Simulation summary

formula & space group & case & functional & surface energy [J/m²] \\
\hline
monoclinic Ce2MgZr5N10 & Cm, no. 8 & (010)-oriented surface & r2SCAN & 2.18 \\
hexagonal Hf2Au & P63/mmc, no. 194 & (0001)-oriented surface & r2SCAN & 1.41 \\
rhombohedral Pd4Al3Ge & R3, no. 146 & (3-1-21)-oriented surface & r2SCAN & 1.37 \\
tetragonal AgCuAuTaTe4 & P-42m, no. 111 & (100)-oriented surface & r2SCAN+rVV10 & 0.45 \\